Crystal  Symmetry  Method  Result
monoclinic K₂ZnBr₄  P2₁, monoclinic  r2SCAN+rVV10  average K vibrational frequency ωav 101 cm⁻¹; average Zn vibrational frequency ωav 154 cm⁻¹; average Br vibrational frequency ωav 92 cm⁻¹
Zn2GeF8  C2/m  r²SCAN  average Zn vibrational frequency ωav 178 cm⁻¹; average Ge vibrational frequency ωav 314 cm⁻¹; average F vibrational frequency ωav 326 cm⁻¹
tetragonal CsRbCa₂Bi₂  P4mm, tetragonal  r2SCAN+rVV10  average Cs vibrational frequency ωav 50 cm⁻¹; average Rb vibrational frequency ωav 53 cm⁻¹; average Ca vibrational frequency ωav 160 cm⁻¹; average Bi vibrational frequency ωav 63 cm⁻¹
hexagonal Bi(BF₄)₃  P6₃/m, hexagonal  r²SCAN  average Bi vibrational frequency ωav 97 cm⁻¹; average B vibrational frequency ωav 884 cm⁻¹; average F vibrational frequency ωav 348 cm⁻¹
rhombohedral GaSiTe  R3̄m, rhombohedral  r2SCAN+rVV10  average Ga vibrational frequency ωav 169 cm⁻¹; average Si vibrational frequency ωav 317 cm⁻¹; average Te vibrational frequency ωav 111 cm⁻¹
3R-NbSe2  R3m  r2SCAN+rVV10  average Nb vibrational frequency ωav 197 cm⁻¹; average Se vibrational frequency ωav 167 cm⁻¹
triclinic Gd₇CoI₁₂  P1, triclinic  r2SCAN+rVV10  average phonon frequency 91 cm⁻¹; equivalent Debye temperature for the first phonon frequency moment 175 K; max. phononic bandgap width 65 cm⁻¹; zero-point energy (ZPE) 17.0 meV/atom; specific heat at constant volume at 298 K 0.182 J g⁻¹ K⁻¹
SrRuSbO6  P312  r²SCAN  average Sr vibrational frequency ωav 125 cm⁻¹; average Ru vibrational frequency ωav 267 cm⁻¹; average Sb vibrational frequency ωav 226 cm⁻¹; average O vibrational frequency ωav 451 cm⁻¹
K2Mg(H2P2O7)2·2H2O  P-1  r²SCAN  average K vibrational frequency ωav 102 cm⁻¹; average Mg vibrational frequency ωav 324 cm⁻¹; average H vibrational frequency ωav 1631 cm⁻¹; average P vibrational frequency ωav 635 cm⁻¹; average O vibrational frequency ωav 499 cm⁻¹
Ba2Nb5O9  P4/mmm  r²SCAN  average Ba vibrational frequency ωav 101 cm⁻¹; average Nb vibrational frequency ωav 227 cm⁻¹; average O vibrational frequency ωav 412 cm⁻¹
triclinic AgNb₂F₁₂  P1̄, triclinic  r2SCAN+rVV10  average Ag vibrational frequency ωav 148 cm⁻¹; average Nb vibrational frequency ωav 261 cm⁻¹; average F vibrational frequency ωav 303 cm⁻¹
cubic PdAl₂  Fm3̄m, cubic  r²SCAN  average Pd vibrational frequency ωav 135 cm⁻¹; average Al vibrational frequency ωav 243 cm⁻¹
SrCaSi  Pnma  r²SCAN  average Sr vibrational frequency ωav 93 cm⁻¹; average Ca vibrational frequency ωav 166 cm⁻¹; average Si vibrational frequency ωav 197 cm⁻¹
rhombohedral CuF₃  R3̄c, rhombohedral  r²SCAN  average Cu vibrational frequency ωav 284 cm⁻¹; average F vibrational frequency ωav 321 cm⁻¹
SrPdGa3  Cmcm  r²SCAN  average Sr vibrational frequency ωav 118 cm⁻¹; average Pd vibrational frequency ωav 119 cm⁻¹; average Ga vibrational frequency ωav 140 cm⁻¹
tetragonal Cu₂MgSnTe₄  I4̄2m, tetragonal  r2SCAN+rVV10  average Cu vibrational frequency ωav 122 cm⁻¹; average Mg vibrational frequency ωav 228 cm⁻¹; average Sn vibrational frequency ωav 129 cm⁻¹; average Te vibrational frequency ωav 110 cm⁻¹